First-principles data

Q: What does r2SCAN+rVV10 give for the reaction Ti(NMe2)4 → C8H23N4Ti* + H* (by C-H scission; Ti(NMe2)4 = tetrakis(dimethylamido)titanium) on bare Cu(111) (0.88 nm² cell) (remark: crowded by its periodic images)?
A: The Bader partial charge on the reacting Cu atom in the transition-state structure is -0.12 e, the Bader partial charge on the reacting C atom in the transition-state structure is 0.55 e and the Bader partial charge on the reacting H atom in the transition-state structure is -0.23 e.